First-principles data

Sn2AgPt (P-3m1), same cell size and shape as PtCuSn2
functional: PBEsol+SOC
calculated E_gap: 0.0 eV

HfGeO4 (I41/a), -1.5% uniaxial deformation along [100]
functional: HSE06@PBE
calculated E_gap: 6.0 eV

Zn3Be3SSe5 (P3m1)
functional: LAK
calculated E_gap: 3.2 eV

wurtzite BeO (P63mc)
functional: GW (G0W0@PBE)
calculated E_gap: 10.1 eV
observed: band gap = 10.59 eV (ground-state structure, not zinc-blende)